Computed values

HSE06-D3(BJ)//r²SCAN+rVV10 gives the reaction O-SiH(NMe2)2* + NH3 → O-Si(NH2)(NMe2)2* + H2 (co-reactant's ligand exchange; following O-H* + SiH(NMe2)3 → O-SiH(NMe2)2* + HNMe2; the grafted Si is bonded to one O of the surface) on hydroxylated α-cristobalite SiO2(101) (single silanols, 4.9 OH/nm²) (simulation box cross-sectional area: 1.63 nm2) (remark: not checked against measurements; includes a rearrangement after desorption) a desorption energy of the gaseous product of -0.42 eV.